Calculated properties

SOGGA gives rhombohedral Ti2BTe (R-3m) a ΔH_f of -0.61 eV per atom.
r2SCAN+D3(BJ) gives K3TaS2Se2 (Fmm2) (remark: doubtful: it includes the strain energy of another functional's geometry) a ΔH_f of -1.43 eV per atom.